Computed values

TaMo2N3 [P-31m], (10-10) face, 12.9 Å slab; HSE06 (remark: doubtful: it includes the strain energy of another functional's geometry); γ_surf 2.73 J/m2
Rb2LaNb2O7Cl [P4/mmm], N substituting for O (6-fold site), 14.3% N; HSE06; computed largest gap near E_F 0.297 eV; total spin moment m_s of the cell 1 μ_B
Sc6In2O [Fm-3m], (111) face, 20.5 Å slab; PBEsol; γ_surf 1.38 J/m2
Pb6Se5Te [C2/m]; revTPSS (remark: doubtful); orientationally averaged effective hole mass (harmonic average) 0.134 m₀
Ti4Ru5Al [P4/mmm]; HSE06; C33 466.1 GPa; C44 100.0 GPa; Poisson's ratio (Voigt–Reuss–Hill average) 0.275
CsNa2H2F [Immm], (010) face, 6.9 Å slab; r²SCAN+rVV10; VBM depth below vacuum 4.34 eV
NaBGeO4 [I-4]; mBEEF; average electron effective mass 0.53 m₀
HgSnS [P21/m], (010) surface, 11.9 Å film; HSE06; VBM depth below vacuum 4.23 eV
Y2IrGa3 [P63/mmc], (10-10) surface, 14.1 Å film; r2SCAN; density of states within about 0.2 eV of the Fermi energy 0.418 states/eV per atom
Nb3Ti5C8 [R3m]; SG4; density of states within about 0.4 eV of the Fermi energy 0.275 states/eV per atom
SnAs [R3m], 2D form, thickness 1 layer; r²SCAN+D3(BJ); VBM depth below vacuum 5.61 eV
MgZn4Se4Te [Imm2], (010) face, 8.2 Å slab; r²SCAN+D3(BJ)-ATM (remark: doubtful: it includes the strain energy of another functional's geometry); γ_surf 0.50 J/m2
MgSn3PbSe5 [Cm]; r2SCAN; formation energy referenced to the C2/m phases of MgPb4Se5 and MgSn4Se5 1.222 meV per atom
M-type LuTaO4 [C2/c], Li-on-Ta substitution (Li_Ta), 1 in every 4 substituted; CAM-B3LYP; computed occupied-unoccupied gap 5.609 eV; total spin moment m_s of the cell 4 μ_B; highest spin magnetic moment among all atomic sites 0.808 μ_B
Ca4Rh4SnSi2GeN4 [Pm]; r²SCAN+D3(BJ); computed bandgap 0.00 eV
Hf3NbCN2 [I4mm], Ti-on-Hf substitution (Ti_Hf) (4-fold site), 1 in every 15 substituted; HISS; density of states within about 0.4 eV of the Fermi energy 0.327 states/eV per atom
Ge5Si [P31m], Ga-on-Si substitution (Ga_Si), 1 in every 6 substituted; r2SCAN; lattice constant a 6.874 Å; c 6.552 Å; doped-site bond distance d_avg, averaged over the 4 nearest neighbours 2.428 Å; change in cell volume per atom 0.338 %
RbNaTlBi, film with its surfaces parallel to the (11-20) planes, with a thickness of about 11 Å, orientation given in the ordered crystal's own axes; LDA; EA 2.62 eV
Zr3Mo3N4 [R32]; r²SCAN+rVV10+SOC; density of states within about 0.4 eV of the Fermi energy 0.473 states/eV per atom
MnAu3, film with its surfaces parallel to the (100) planes, approx. thickness 8 Å, Cu instead of the outermost Au; PBEsol; total magnetic moment per atom 1.07 μ_B/atom
Mg2Zn3S2Te3 [R3m], (11-20) surface, 8.4 Å film; r2SCAN; γ_surf 0.30 J/m2
PtNi3Ge4 [Pm]; PET-OMat-S (machine-learned potential); V/N 14.5 Å³/atom
Bi3SbO2S4 [Cm]; WC (remark: doubtful); orientationally averaged effective hole mass (harmonic average) 1.315 m₀
NbCo2 [P63/mmc]; PET-OMat-S (machine-learned potential); ΔH_f -0.15 eV/atom [experiment: NbCo2 (Fd-3m): formation enthalpy -13.7 kcal/mol (298 K)]
Ba3La4O9 [R3]; mBEEF (remark: doubtful); orientationally averaged effective hole mass (harmonic average) 2.469 m₀
SrIrIn2Ga2 [Pmma], (001) face, 21.8 Å slab; HSE06; density of states within about 0.2 eV of the Fermi energy 0.330 states/eV per atom
Ba2SrMgO [P4/mmm], Y-on-Ba substitution (Y_Ba), 1 in every 12 substituted; HSE06; density of states within about 0.4 eV of the Fermi energy 0.623 states/eV per atom
Zr2Ta3Si4 [P21/c], (010) face, 10.2 Å slab; HSE06 (remark: doubtful: it includes the strain energy of another functional's geometry); γ_surf 2.73 J/m2
Sr3IrN3 [P63/m]; r2SCAN; lattice constant a 7.685 Å; c 5.297 Å; crystal density 6.094 g/cc; mean distance to the closest neighbouring atom 2.215 Å; minimum interatomic distance 1.890 Å
HfWSi [Pnma], (100) face, 6.9 Å slab; r2SCAN; mean distance to the closest neighbouring atom 2.552 Å; separation of the film's two opposite outermost atomic planes 5.799 Å; minimum interatomic distance 2.414 Å
Ca3La3Pd4 [C2]; SOGGA; density of states within about 0.4 eV of the Fermi energy 0.756 states/eV per atom
CaAu2In2 [I4/mmm], (100) face, 4.3 Å slab; r2SCAN; γ_surf 0.74 J/m2